First-principles data

Calculations on Ga₂InAsSb₂ (Imm2) (+3% [001] uniaxial strain) with GGA-PBEsol yield a mean atomic volume of 28.7 Å³ per atom.